Computed values

Formula  Symmetry  Case  Functional  Volume [A^3/atom]
Si7C4Ge3  No. 160  at 6 GPa  DFT (LDA)  13.0